{"compound": "GeCu2O4", "space_group": "C2/c", "system": "+2.4% uniaxial strain along [100], other dimensions held", "method": "r²SCAN", "calculated energy band gap [eV]": 0.94}
{"compound": "orthorhombic K₃F₂Br", "space_group": "Immm, No. 71", "system": "uniaxial [100] strain of +4.5%", "method": "HSE06", "calculated energy band gap [eV]": 5.79}
{"compound": "trigonal Cu₂Cd₂Ca₃As₄", "space_group": "P3̄m1, No. 164", "method": "HLE17", "calculated energy band gap [eV]": 0.60}
{"compound": "2H-WSe₂", "system": "uniaxial [112̄0] strain of -1.5%", "method": "HSE06+D3(BJ)", "calculated energy band gap [eV]": 1.50, "experiment": "unstrained WSe2 (layer-type, P63/mmc): band gap 1.2 eV"}